Calculated properties

compound, functional, remark, result
"amorphous zinc tin tungsten oxide (Sn/(Zn+Sn+W) = 0.33, W/(Zn+Sn+W) = 0.15)", r2SCAN+rVV10, a learned potential made the glass, density 6.357 g cm⁻³; E 100 GPa; ⟨CN_cation⟩ 5.03; average bond distance 2.007 angstrom; ΔE_form -1.80 eV atom⁻¹
"amorphous indium germanium tungsten oxide (Ge/(In+Ge+W) = 0.25, W/(In+Ge+W) = 0.19)", r2SCAN with HSE06's shift, a learned potential made the glass, calculated Tauc gap 3.62 eV; index of refraction at 633 nm 1.972
"amorphous silicon magnesium phosphorus oxide (Mg/(Si+Mg+P) = 0.25, P/(Si+Mg+P) = 0.23)", r2SCAN with HSE06's shift, a learned potential made the glass, calculated Tauc gap 7.00 eV; index of refraction at 633 nm 1.502
amorphous tantalum lanthanum oxide (La/(Ta+La) = 0.37), r2SCAN with HSE06's shift, a learned potential made the glass, calculated Tauc gap 4.96 eV; index of refraction at 633 nm 2.082